First-principles data

reaction BF(g) + e⁻ → B⁺(g) + F⁻(g) + e⁻ / B2GP-PLYP-D3(BJ)//ωB97X-D3(BJ) (remark: not checked against measurements) / thermochemical threshold energy at 0 K: 12.82 eV
gas-phase ion-pair formation e⁻ + CH2=CHCN → C2H3⁺ + CN⁻ + e⁻, parent molecule: acrylonitrile / PBE0-D3(BJ)//ωB97X-D3(BJ) (remark: not checked against measurements) / thermochemical threshold energy at 0 K: 10.60 eV
F⁻ formation from gaseous InHFCl by electron-induced ion-pair dissociation, leaving InHCl⁺ / r2SCAN-D4//ωB97X-D3(BJ) (remark: not checked against measurements) / thermochemical threshold energy at 0 K: 8.94 eV
ionizing electron collision that splits a free InS molecule to give S + In⁺ + 2e / CCSD(T)//ωB97X-D3(BJ) (remark: not checked against measurements) / thermochemical threshold energy at 0 K: 8.74 eV